Q: What does DFT-r2SCAN give for chromium substituting for aluminum in ordered Ga₀.₂₅Al₀.₇₅P (space group P4̄3m) (ordered alloy)?
A: The shortest Cr–P bond length, q = -2 is 2.41 Å and the Cr dopant offset from the lattice site at q = -2 is 0.01 Å.